Within r2SCAN, KSc₂TaO₆ (space group P4mm) is found to have an E_f of -3.13 eV per atom.
gallium arsenide (GaAs) (space group P4/mmm) was studied in PBEsol, where its E_f equals 0.16 eV per atom. When GaAs (F-43m) is measured, the formation enthalpy is -0.368 eV/atom (298 K).
cubic germanium telluride (space group Fm3̄m) was studied in r²SCAN+rVV10, where its E_f equals -0.02 eV per atom. In the lab, GeTe (R3m) shows a formation enthalpy of -7.8 kcal/mol (298 K).
Within PBEsol, NaNbNCl (space group P-6m2) is found to have an E_f of -0.69 eV per atom.
Within r2SCAN, ordered Si₀.₅Ge₀.₅ (space group I4̄m2) (remark: doubtful: it includes the strain energy of another functional's geometry) is found to have an E_f of 0.45 eV per atom.
Within PET-OMAD-S+D3(BJ) (machine-learned potential), Hf₃SSe₅ (space group P3m1) is found to have an E_f of -1.37 eV per atom.
Within LDA, Mg2SnPF3 (space group P4/mmm) is found to have an E_f of -1.83 eV per atom.
Within PBEsol, AgCu2In (space group F-43m) is found to have an E_f of 0.06 eV per atom.